Simulation summary

DFT (r2SCAN) predicts that hexagonal Y3ZnIn2Al3 (#189) has a density of 5.339 g/cm³, a mean distance to the nearest neighbour of 2.823 Å, a lattice constant a of 7.283 Å, a lattice constant c of 4.351 Å and a mean distance from the Zn site to its 9 nearest neighbours of 2.797 Å.
DFT-PBEsol predicts that orthorhombic Mo2CuRh (#25) has a density of 10.76 g/cm³, a mean distance to the nearest neighbour of 2.660 Å, a lattice constant a of 2.676 Å, a lattice constant b of 4.343 Å, a lattice constant c of 4.760 Å and a mean distance from the Cu site to its 12 nearest neighbours of 2.688 Å.
hybrid DFT (HSE06) gives rhombohedral K4ZnSb2 (#166) a density of 2.535 g/cm³, a mean distance to the nearest neighbour of 3.118 Å, a lattice constant a of 6.040 Å, a lattice constant c of 28.93 Å and a mean distance from the K site to its first shell of neighbours of 3.679 Å.
DFT (r2SCAN) predicts that tetragonal Ti2CuGe (#123) has a density of 6.555 g/cm³, a mean distance to the nearest neighbour of 2.731 Å, a lattice constant a of 3.942 Å, a lattice constant c of 3.781 Å and a mean distance from the Ge site to its 12 nearest neighbours of 2.750 Å.
DFT-PBEsol gives tetragonal HfGeTe (#129) a density of 10.14 g/cm³, a mean distance to the nearest neighbour of 2.828 Å, a lattice constant a of 3.842 Å, a lattice constant c of 8.405 Å and a mean distance from the Te site to its 5 nearest neighbours of 2.976 Å. Experimentally, it has a density of 9.88 g/cm³ (tetragonal, X-ray density) and a = 3.87, c = 8.5 Å (tetragonal).
DFT (r2SCAN) predicts that Nb2CSi (Pmm2) has a density of 6.435 g/cm³, a mean distance to the nearest neighbour of 2.365 Å, a lattice constant a of 2.895 Å, a lattice constant b of 3.057 Å, a lattice constant c of 6.588 Å and a mean distance from the Nb site to its first shell of neighbours of 2.242 Å.
DFT (r2SCAN) predicts that hexagonal CsLaO2 (#194) has a density of 5.962 g/cm³, a mean distance to the nearest neighbour of 2.640 Å, a lattice constant a of 3.769 Å, a lattice constant c of 13.76 Å and a mean distance from the Cs site to its 6 nearest neighbours of 3.138 Å.
DFT (r2SCAN) predicts that trigonal Ta2W3Ti4 (#164) has a density of 12.32 g/cm³, a mean distance to the nearest neighbour of 2.665 Å, a lattice constant a of 4.598 Å, a lattice constant c of 8.134 Å and a mean distance from the Ti site to its 8 nearest neighbours of 2.792 Å.